First-principles data

At the PBEsol ΔSCF on r2SCAN geometries level, a germanium-on-silicon substitution paired with a carbon-on-oxygen substitution in alpha-quartz silica (P3₂21) (charge -2, atom: C with 2 Si at 1.75 to 1.79 Å and 1 Ge at 1.81 Å, part of the defect) (remark: such values missed their lab check) shows a core-level C 1s binding-energy shift (relative to C on Si's site at charge 0) of -11.30 eV.
At the PBEsol ΔSCF on r2SCAN+rVV10 geometries level, a C atom (bonded to 3 H and N; one of 2 alike) of intact adsorbed 1,3-dimethylimidazol-2-ylidene on clean Mo(110) (coverage 0.89 per nm²) (remark: not checked against measurements) shows a core-level C 1s binding-energy shift (relative to C bonded to 3 H and N in gaseous IMe, after adding the adsorbate-free surface's work function) of -0.98 eV.
According to PBEsol ΔSCF on r2SCAN+rVV10 geometries, a C atom (in C8H24N4Ta; bonded to 3 H and N; one of 8 alike) of the adsorbed product of the step Ta(NMe2)5 → Ta(NMe2)4* + NMe2* on clean Ru(0001) (coverage 0.99 per nm²) (remark: not checked against measurements; the product may have lower forms) has a core-level C 1s binding-energy shift (relative to C bonded to 3 H and N in gaseous Ta(NMe2)5, after adding the adsorbate-free surface's work function) of 0.12 eV.
At the r2SCAN ΔSCF on r2SCAN+rVV10 geometries level, a C atom (in C8H25MoN4; bonded to 3 H and N; one of 8 alike) of reacted Mo(NMe2)4 (turned into C8H25MoN4 (with H from the slab, on O)) on a-Al₂O₃ functionalized with OH at 7.2 groups/nm² (coverage 0.90 per nm²) (remark: not checked against measurements; one small patch, and a learned potential made the glass; the surface is metastable, as it has a lower form; other products may be lower) shows a core-level C 1s binding-energy shift (relative to C bonded to 3 H and N in gaseous Mo(NMe2)4) of 0.67 eV, an initial-state part of the C 1s shift (relative to C bonded to 3 H and N in gaseous Mo(NMe2)4) of 1.31 eV and a final-state (screening) part of the C 1s shift (relative to C bonded to 3 H and N in gaseous Mo(NMe2)4) of -0.64 eV.
According to r2SCAN ΔSCF on HSE06 geometries, a C atom (bonded to 3 Si at 1.78 to 1.79 Å; 0.0 Å from the defect's centre; 0.8 Å into the 4H-SiC from the interface at the C face (000-1) of 4H-SiC) at a C dangling bond (backed by three Si) (charge -1; 0.8 Å into the 4H-SiC from the interface at the C face (000-1) of 4H-SiC) in a stack of SiO₂/4H-SiC (polar faces, model 3) (remark: atoms' shifts narrowly missed their lab check; one small model of the interface) has a core-level C 1s binding-energy shift (relative to the mean line inside the 4H-SiC without the defect) of -2.28 eV.
At the r2SCAN ΔSCF on r2SCAN+rVV10 geometries level, a C atom (in C10H9Ru; bonded to H, 2 C and Ru; one of 9 alike) of the adsorbed product of the step RuCp2 → C10H9Ru* + H* (RuCp2 dissociates at a C-H bond of a ring) on Ir(111)-(2×2) with 0.25 ML of O in fcc sites (coverage 0.98 per nm²) (remark: not checked against measurements; the product may have lower forms) shows a core-level C 1s binding-energy shift (relative to C bonded to H, 2 C and Ru in gaseous RuCp2, after adding the adsorbate-free surface's work function) of -0.08 eV, an initial-state part of the C 1s shift (relative to C bonded to H, 2 C and Ru in gaseous RuCp2, after adding the adsorbate-free surface's work function) of 1.72 eV and a final-state (screening) part of the C 1s shift (relative to C bonded to H, 2 C and Ru in gaseous RuCp2, after adding the adsorbate-free surface's work function) of -1.80 eV.
According to PBEsol ΔSCF on r2SCAN geometries, tantalum at an interstitial site in 4H-silicon carbide (P6₃mc) (4H polytype, charge +3, atom: C with 3 Si at 1.86 to 1.98 Å and 1 Ta at 1.93 Å, 1.9 Å from the defect) (remark: such values missed their lab check) has a core-level C 1s binding-energy shift (relative to the same site in the perfect crystal) of 1.55 eV and a core-level C 1s binding-energy shift (relative to the mean over C's sites in the perfect crystal) of 1.52 eV.
At the HSE06 ΔSCF on r2SCAN geometries level, a carbon-on-nitrogen substitution in beta-silicon nitride (charge -1, on the N site with 3 Si at 1.73 to 1.74 Å, atom: C with 3 Si at 1.73 to 1.74 Å, part of the defect) (remark: such values missed their lab check) shows a core-level C 1s binding-energy shift (relative to C on Si's site at charge 0) of -9.15 eV.
According to PBEsol ΔSCF on r2SCAN+rVV10 geometries, a C atom (in C3H8AlO2; bonded to H, O and 2 C) of the adsorbed product of the step O-AlMe(OiPr)* + H2O → O-Al(OH)(OiPr)* + CH4 (earlier: AlMe2(OiPr) monomer binds at O-H and loses Me as CH4) on a-InGaZnO₄ functionalized with OH at 6.9 groups/nm² (coverage 0.86 per nm²) (remark: not checked against measurements; one small patch, and a learned potential made the glass; the surface is metastable, as it has a lower form; the product may have lower forms) has a core-level C 1s binding-energy shift (relative to C bonded to H, O and 2 C in gaseous AlMe2(OiPr)) of -0.54 eV.
According to HSE06 ΔSCF on r2SCAN geometries, a carbon interstitial paired with a carbon interstitial in cubic carbon (Fd3̄m) (charge 0, atom: C with 4 C at 1.56 to 1.62 Å, 2.4 Å from the defect) (remark: such values missed their lab check) has a core-level C 1s binding-energy shift (relative to the perfect crystal) of 0.25 eV.
According to PBEsol ΔSCF on r2SCAN+rVV10 geometries, a C atom (in C6H5S; bonded to 2 C and S, and to W of the surface) of reacted PhSH (split into C6H5S (on W) and H (on W)) on bare W(110) (coverage 0.88 per nm²) (remark: not checked against measurements; other products may be lower) has a core-level C 1s binding-energy shift (relative to C bonded to 2 C and S in gaseous PhSH, after adding the adsorbate-free surface's work function) of -1.80 eV.
According to PBEsol ΔSCF on r2SCAN+rVV10 geometries, a C atom (bonded to 3 H and C) of intact adsorbed acetic acid on clean Cu(111) (coverage 1.14 per nm²) (remark: not checked against measurements; the hole is probably overscreened in this small cell; a charge-transfer final state, so the main line may lie higher) has a core-level C 1s binding-energy shift (relative to C bonded to 3 H and C in gaseous AcOH, after adding the adsorbate-free surface's work function) of -0.53 eV.
According to PBEsol ΔSCF on r2SCAN+rVV10 geometries, a C atom (in C3H6O; bonded to O and 2 C, and to Si of the surface) of reacted acetone (inserted into a surface Si-Si bond) on Si(100)-(2×1):Cl with Cl–Si–Si–Cl dimers (coverage 0.85 per nm²) (remark: not checked against measurements; other products may be lower) has a core-level C 1s binding-energy shift (relative to C bonded to O and 2 C in gaseous acetone) of -2.56 eV.
According to r2SCAN ΔSCF on r2SCAN+rVV10 geometries, a C atom (in C5H13O2Si; bonded to 3 H and C) of the adsorbed product of the step O-H* + Si(nPr)(OMe)3 → O-Si(nPr)(OMe)2* + MeOH on HfO₂(1̄11) (monoclinic, hydroxylated, 2.3 terminal OH nm⁻² + 2.3 bridging OH nm⁻²) (coverage 0.76 per nm²) (remark: not checked against measurements; the product may have lower forms) has a core-level C 1s binding-energy shift (relative to C bonded to 3 H and C in gaseous Si(nPr)(OMe)3) of -0.51 eV, an initial-state part of the C 1s shift (relative to C bonded to 3 H and C in gaseous Si(nPr)(OMe)3) of 0.21 eV and a final-state (screening) part of the C 1s shift (relative to C bonded to 3 H and C in gaseous Si(nPr)(OMe)3) of -0.72 eV.